Simulation summary

BiAlSb₂S₆ in R3m, #160
functional: optB88-vdW
remark: doubtful
electron band mass: 0.25 m0

ZnB2O4 in Cccm
functional: hybrid DFT (HSE06)
electron band mass: 0.57 m0

AgCuAl₂O₄ in P6̄m2, #187
functional: TASK
electron band mass: 0.93 m0

LuScCF2 in C2/m
functional: rev-vdW-DF2
remark: doubtful
electron band mass: 0.60 m0

SnWO₅ in Cm, #8
functional: DFT (r2SCAN)
remark: doubtful
electron band mass: 0.73 m0

RbN3 in R-3m
functional: DFT (PBEsol)
electron band mass: 0.97 m0

YBr₂Cl in P1, #1
functional: DFT (r2SCAN)
remark: doubtful
electron band mass: 1.82 m0

GaAlTeSSe in P1, #1
functional: hybrid DFT (HSE06)
remark: doubtful
electron band mass: 0.33 m0

AlGa₃CO₄ in Cc, #9
functional: r²SCAN+D4
electron band mass: 0.32 m0

MgZn₂S₂Se in I4̄m2, #119
functional: WC
electron band mass: 0.16 m0

RbKAs2F8 in C2
functional: M11-L
electron band mass: 1.72 m0

YSbO₄ in Cmmm, #65
functional: mBJ
electron band mass: 0.42 m0